Simulation summary

When the cleavage of the Si–O bond by H3PO4 in water for the SiF3-OSiH3 cluster model of SiO2 (3 further explicit waters, etchant at 1 mol/L, associative path) is calculated with DLPNO-CCSD(T)/CBS//B3LYP-D4 plus ωB97M-V/SMD solvation (remark: this method missed its lab check; the change with temperature is unreliable), the log10 of the Eyring rate per bond in s⁻¹ (80 °C, 1 mol/L of etchant) is 1.2 and the log10 of the Eyring rate per bond in s⁻¹ (160 °C, 1 mol/L of etchant) is 1.3.
We ran rev-vdW-DF2 on r2SCAN+rVV10 geometries on one Rh adatom on free-standing graphene with an isolated C vacancy at a biaxial tensile strain of 4% (remark: not checked against measurements; leaving the opening costs more) and found that its barrier to pass through the sheet from where it lands is 1.99 eV.
When a Si dangling bond (backed by three Si, a model of the Pb1 centre) (charge +1; 1.4 Å into the Si from the interface; nearest its centre are Si at 0.0 Å, Si at 2.3 Å and Si at 2.3 Å) in a stack of SiO2 on Si(001) (model 2) is calculated with PBEsol on HSE06 geometries (remark: atoms' shifts narrowly missed their lab check; one small model of the interface), the initial-state Si 2p binding-energy shift caused by the defect (one atom 0.0 Å from the defect's centre) is 1.36 eV, the initial-state Si 2p binding-energy shift caused by the defect (one atom 2.3 Å from the defect's centre, the lower in value of 2 sorts there) is 0.55 eV, the initial-state Si 2p binding-energy shift caused by the defect (one atom 2.3 Å from the defect's centre, the higher in value of 2 sorts there) is 0.66 eV, the initial-state Si 2p binding-energy shift caused by the defect (one atom 2.4 Å from the defect's centre) is 0.50 eV, the initial-state O 1s binding-energy shift caused by the defect (mean over 3 atoms 3.3 Å from the defect's centre) is 0.42 eV and the initial-state Si 2p binding-energy shift caused by the defect (one atom 3.3 Å from the defect's centre) is 0.58 eV.
When gaseous TiH2F⁺ (rearranged, cation of: fluorodihydridotitanium) is calculated with ωB97M-V//ωB97X-D3(BJ), the ground-state spin multiplicity is 3.
We ran r2SCAN+rVV10//rev-vdW-DF2 on decomposition of adsorbed CHCN to adsorbed CH and adsorbed CN on the Cu(111) surface (remark: the same calculation in rev-vdW-DF2 missed its lab check) and found that its activation barrier from the adsorbed reactant is 1.62 eV.
When SiF3 adsorbed on Mo(111) is calculated with optB88-vdW//rev-vdW-DF2 (remark: the same calculation in rev-vdW-DF2 missed its lab check), the formation energy (against HF(g), SiH4(g) and H2(g)) is -5.65 eV.
When the reaction SiH2SiH2* → 2 SiH2* on Ru/Si-terminated CsCl-type RuSi(110) is calculated with harmonic transition-state theory on RPBE//rev-vdW-DF2, the log10 of the backward rate constant in s⁻¹ (300 °C, per site at unit coverages) is 7.4.
When a Ga atom (bonded to 4 O; 3.53 Å from the defect) at an O vacancy holding one H (charge -1; as H on metal; the missing O was bonded to 2 In and 2 Zn; nearest metals In at 1.5 Å, In at 2.1 Å, Zn at 2.5 Å, Zn at 2.6 Å and Ga at 3.9 Å) in a-InGaZnO4 (low density, 5.24 g/cc) is calculated with HSE06 on r2SCAN geometries (remark: such values missed their lab check; a learned potential made the glass; metals trap two of the electrons, and in HSE06 such forms are almost never as stable as charge +1), the quadrupole coupling C_Q of ⁷¹Ga is 17.7 MHz.
We ran rev-vdW-DF2 on AlH(MeCp) adsorbed on Al/Sc-terminated Al3Sc(111) and found that its shortest bond from adsorbate Al to surface Sc is 2.73 Å, its shortest bond from adsorbate Al to surface Al is 2.77 Å, its shortest bond from adsorbate H to surface Sc is 1.98 Å, its longest Al-C bond length within the adsorbate is 2.34 Å, its longest C-C bond length within the adsorbate is 1.50 Å and its Al-H bond length within the adsorbate is 1.71 Å.
We ran B2GP-PLYP-D3(BJ)//ωB97X-D3(BJ) on dissociative attachment of a free electron to an isolated YS molecule producing Y and S⁻ (remark: not checked against measurements; an atom's spin-orbit lowering may be too small) and found that its thermochemical threshold energy at 0 K is 3.42 eV.
When an O atom (bonded to 4 In; 2.70 Å from the defect) at an O vacancy holding one H (charge -1; as H on metal; the missing O was bonded to 3 In; nearest metals In at 1.9 Å, In at 2.0 Å, In at 2.4 Å, In at 2.7 Å and Zn at 4.0 Å) in amorphous InZnO_x (In/Zn = 5/1) is calculated with DFT (r2SCAN) (remark: such values missed their lab check; a learned potential made the glass; the structure isn't a minimum in HSE06; it may ionize in a larger cell; metals trap two of the electrons, and in HSE06 such forms are almost never as stable as charge +1), the quadrupole coupling C_Q of ¹⁷O is -2.65 MHz and the field-gradient asymmetry η is 0.69.
We ran DFT (r2SCAN) on La-doped tetragonal (P42/nmc) ZrO2 with La on 12.5% of cation sites and compensating vacancies on 3.12% of O sites (clamped to the polar phase's (001) plane at +2% biaxial strain, in its own lowest orientation, one quasi-random Zr28La4O62 cell) (remark: not checked against measurements; the tetragonal cell is distorted, and is tetragonal only on average) and found that its mean optical permittivity is 4.88.